Simulation summary

formula, functional, log10 of the hole concentration in cm⁻³, solute supersaturation Δμ [eV]
"GaAs:Be (40% GaP, [Be] = 10^17.15 cm⁻³, growth temperature 600 °C, anion share 0.4)", r²SCAN, 17.12, -0.937